First-principles data

Ca1 Sr4 Zn1 (P4/mmm) | HSE | theoretical band gap E_g: 0.00 eV